formula, symmetry, system, experiment, theory, theoretical smallest valence-to-conduction band gap at the same k-point [eV]
paraelectric LiNbO3, R-3c, -, "LiNbO3 (R3c): smallest direct gap = 3.9 eV (single crystal, 298 K, direct transition)", PBE0@PBE, 5.327
hexagonal lithium nitride, P6/mmm, +3% (101̄0) biaxial strain, -, GGA-PBE, 1.081
tetragonal ZnPbO₂, P4mm, -, -, PBE0@PBE, 2.627
spinel ZnIn2O4, Fd-3m, "+2% uniaxial strain along [111], other dimensions held", -, GGA-PBE, 1.075